Simulation summary

ordered Hf₀.₂₅Ti₀.₇₅N (space group Pm3̄m, no. 221) by PBEsol+SOC → density of states within about 0.2 eV of the Fermi level 0.435 states/eV per atom
YTiRu₂ (space group P4/mmm, no. 123) by PBEsol (remark: without LO-TO splitting) → top optical phonon 303 cm-1